Simulation summary

* SiCl4 adsorbed on Si-terminated PtSi(011) (axes b < a < c) precovered with 3.8 CH2CHCH2 per nm², A = 1.58 nm²: rev-vdW-DF2 d(Cl–Si) in the adsorbate 2.04 Å
* SiH2Cl2 adsorbed on Si-terminated MnP-structured RhSi(011) (b < a < c) precovered with 8.8 Cl nm⁻², A = 1.58 nm²: rev-vdW-DF2 d(Cl–Si) in the adsorbate 2.06 Å, d(Si–H) in the adsorbate 1.48 Å